Calculated properties

Q: What does rev-vdW-DF2 on r2SCAN+rVV10 geometries give for the reaction Si-O + H2 → Si-H + H-O of one molecule with one Si-O bond in amorphous SiO2 of low density (at one 1.61 Å bond picked as typical, with the attacked Si bonded to 4 O, and the leaving O to 2 Si at an angle of 125° to the bond) (remark: the same calculation in r2SCAN+rVV10 missed its lab check on reaction energies; the glass is a bond-switching model)?
A: The product-state energy with the free molecule plus empty glass as the zero of energy (negative = more stable) is 1.72 eV.

Q: What does HSE06 give for O vacancy close to the Al$_{0.25}$Ga$_{0.75}$N(0001)/Al$_2$O$_3$ interface (4.7 Å into the amorphous Al2O3 from interface 2, the N face, (000-1), of Al0.25Ga0.75N against Al2O3, total charge +1, reaction: H in the O vacancy → the vacancy + H on a nearby anion) (remark: one path at one site in one model; not checked against measurements)?
A: The E$_{TS}$ − E$_{IS}$ is 3.12 eV, the E$_{TS}$ − E$_{FS}$ is 0.35 eV and the E$_{FS}$ − E$_{IS}$ is 2.77 eV.

Q: What does binary-encounter-Bethe (BEB) theory on Hartree-Fock orbitals with an ωB97M-V threshold give for gaseous AsMe2(SiMe3) (name: dimethyl(trimethylsilyl)arsine) (remark: this method missed its lab check)?
A: The maximum total ionisation cross section by electron impact is 22.1 Å².

Task: estimate the r2SCAN ΔSCF on r2SCAN+rVV10 geometries result for an N atom (in C6H18N3Si; bonded to 2 C and Si) of reacted SiH(NMe2)3 (split into C6H18N3Si (on Pd) and H (on Pd)) on bare (111)-oriented palladium surface (adsorption density 0.95 nm⁻²) (remark: its lab check passed, but had no case like this; other products may be lower).
Answer: N 1s binding energy (referenced to the Fermi level, calibrated to one measured line) 398.25 eV

Q: What does r2SCAN molecular dynamics give for one impact of a neutral 50 eV Ar atom on rearranged form of amorphous Si3N4 with F and NH (incident along the normal, on a line that passes 0.33 Å from H 1.0 Å below the top and 0.78 Å from N 1.8 Å below the top, slab at 0 K, depths below the host's highest atom, negative above it) (remark: one trajectory, not a mean; a learned potential made the glass)?
A: The potential energy gain after 24 fs is 14.82 eV, the potential energy gain after 30.1 fs is 16.32 eV, the potential energy gain after 44.2 fs is 24.68 eV, the potential energy gain after 77.4 fs is 25.68 eV, the potential energy gain after 198.6 fs is 22.74 eV and the potential energy gain after 279.6 fs is 17.41 eV.

Task: estimate the RPBE//rev-vdW-DF2 result for the reaction SiH$_2$Cl$_2$* → SiHCl$_2$* + H* on Si-terminated PtSi(011) (axes b < a < c) precovered with 17.7 Pt per nm² (in-plane cell area 1.58 nm²) (remark: not checked against measurements; an adsorbed state may be short-lived; it may split as it lands).
Answer: reaction energy E$_{rxn}$, non-interacting separate adsorbates -1.24 eV

Task: estimate the PBEsol on r2SCAN geometries result for an extra Fe atom in hydrogenated amorphous silicon carbonitride (SiCN:H) with 39% H (charge +3, Fermi level at mid-gap, mean over cells' lowest sites) (remark: not checked against measurements; the glass is a bond-switching model; charge or spin leaves the guest in some cells; an electronic state is unsure; the glass settled further in some cells).
Answer: E$_{sol}$ vs. bulk Fe 7.27 eV and solution energy relative to an isolated Fe atom 1.61 eV

Q: What does r2SCAN give for Co on Zn's site in zinc-blende ZnS (F-43m) (in its lowest form at each charge) (remark: not checked against measurements)?
A: The (0/1−) thermodynamic transition level above the valence band edge is 2.31 eV, the ∂(ε(0/-1) − E$_{VBM}$)/∂P is -16 meV/GPa and the d(E$_C$ − E$_T$)/dp, 0/-1 level is 75 meV/GPa.

Task: estimate the DD-PBE0 on HSE06 geometries result for Hf on In's site next to Zn on Ga's site in InGaZnO4 (P2/m) (Ga and Zn ordered in rows, charge +1, spin 1/2, on the In site with 6 O at a mean 2.19 Å, about Cs symmetry, nucleus: O with 1 Ga at 1.94 Å and 2 Zn at 2.05 Å, with the most spin).
Answer: a$_{iso}$(¹⁷O) -54.5 MHz, ¹⁷O anisotropic HFCC A$_{aniso}$ (A∥ = A$_{iso}$ + 2A_aniso) -125 MHz, ¹⁷O NQCC -12.8 MHz and Voronoi atomic spin population ρ 0.824 electrons

Q: What does r2SCAN+rVV10 give for a surface Ge atom (bonded to 3 Ge, and to Si of the adsorbate; 0.1 Å above the adsorbate-free surface's top heavy atom) beside the adsorbed product of the step Ge-H* + SiMe3(NMe2) → Ge-SiMe3* + HNMe2 on hydrogen-passivated Ge(111) surface with one H per outermost Ge atom (adsorption density 0.80 nm⁻²) (remark: the product may have lower forms)?
A: The r(Ge-Ge) is 2.45 angstrom and the surface–adsorbate Ge–Si bond length is 2.42 angstrom.

Task: estimate the HSE06 on r2SCAN geometries result for a Zn atom (bonded to 4 O; 3.51 Å from the defect) at an O vacancy holding two H (charge 0; as two H on metals; the missing O was bonded to 4 Zn; nearest metals Zn at 1.6 Å, Zn at 2.1 Å, Zn at 2.1 Å, Zn at 2.7 Å and Zn at 3.5 Å) in amorphous Ga-Zn mixed oxide with a molar Ga-to-Zn ratio of 1:5 (remark: such values missed their lab check; a learned potential made the glass; includes a lasting rearrangement of the glass).
Answer: ⁶⁷Zn C_Q 18.7 MHz

Q: What does LDA give for Cd-doped BaZrO$_3$ perovskite (1 Cd replacing Ba per 8 f.u.) (stress-free, space group Pm, pseudocubic axes a ≤ b ≤ c) (remark: not checked against measurements; includes local shifts around the defects)?
A: The mean Zr polar displacement along the a axis is 0.000 angstrom, the mean polar off-centring of zirconium along the b axis is 0.045 angstrom and the average c-axis polar displacement of zirconium atoms is 0.022 angstrom.